Q: What does optB88-vdW give for RhV15 in Pm-3m, No. 221?
A: The D(E) averaged from about 0.4 eV below to about 0.4 eV above EF is 1.447 states/eV per atom.